Computed values

[HSE] ordered YSc0.5In0.5N2 [Pmmm]: volume per atom = 13.3 Å³ per atom
[r²SCAN] K6F4BrCl [C2/m]: volume per atom = 24.6 Å³ per atom